PbSeO4 (P21/c) by r²SCAN → formation energy -1.04 eV per atom [experimental value: formation enthalpy -609.2 kJ/mol (298 K)]